First-principles data

According to HSE06, Zn2SiS4 in I-42m has a net magnetic moment of 0.00 μB per atom.
At the r2SCAN level, perovskite TiPrO3 (remark: 4f moments left out; the magnetic order is undecided) shows a net magnetic moment of 0.00 μB per atom. When TiPrO3 (phase not stated) is measured, the saturation moment per atom is 0.1 μB (4.2 K, net moment of non-collinear magnetic structure, magnetization).
At the r²SCAN+rVV10 level, HgPbS2 in R-3m shows a net magnetic moment of 0.00 μB per atom.
At the r2SCAN level, sodium cuprate(III) (NaCuO2) in C2/m shows a net magnetic moment of 0.00 μB per atom.
At the r2SCAN level, CdCa2As2 in Cmc21 shows a net magnetic moment of 0.00 μB per atom.
According to r2SCAN, Pd3Na2RbP2 in R-3m has a net magnetic moment of 0.00 μB per atom.
According to r²SCAN+rVV10, Sn3Pt2Zr in Pn-3m has a net magnetic moment of 0.00 μB per atom.
At the r²SCAN+U level, LiGeVO4 in Imma shows a net magnetic moment of 0.00 μB per atom.
At the r2SCAN level, Ni3Ta7O20 in Cmmm (remark: the magnetic order is undecided) shows a net magnetic moment of 0.17 μB per atom.
According to r²SCAN+U, MnNiMgO4 in Imma has a net magnetic moment of 0.14 μB per atom.
At the r2SCAN level, BaZrTeO6 in P312 shows a net magnetic moment of 0.00 μB per atom.
At the HSE06+D3 level, InCd3LiS5 in Pm shows a net magnetic moment of 0.00 μB per atom.
At the r2SCAN level, Ni20As17Te8 in P-3m1 shows a net magnetic moment of 0.00 μB per atom.
At the r2SCAN level, ErPdSn in Pnma (remark: 4f moments left out) shows a net magnetic moment of 0.00 μB per atom.
At the r2SCAN level, Na3Ge5SbO14 in P321 shows a net magnetic moment of 0.00 μB per atom.
At the r2SCAN level, Li3Ti6B14 in R-3m shows a net magnetic moment of 0.00 μB per atom.
According to r2SCAN, Pt11Mg5Ge2 in P4/mmm has a net magnetic moment of 0.00 μB per atom.
At the r2SCAN level, LaCoGa in P4/nmm shows a net magnetic moment of 0.00 μB per atom.
At the r2SCAN level, Hf5BSb3 in P63/mcm shows a net magnetic moment of 0.00 μB per atom.
According to r²SCAN+U, Be4CuO5 in P42/mmc has a net magnetic moment of 0.00 μB per atom.
According to r2SCAN, MnCr2C2 in Pnma has a net magnetic moment of 0.00 μB per atom.
At the r2SCAN level, AgLiCl2 in R-3m shows a net magnetic moment of 0.00 μB per atom.
According to r2SCAN, MgMoN2 in R3m has a net magnetic moment of 0.00 μB per atom.
According to HSE06, Co2SrF6 in P-31m (remark: the magnetic order is undecided) has a net magnetic moment of 0.67 μB per atom.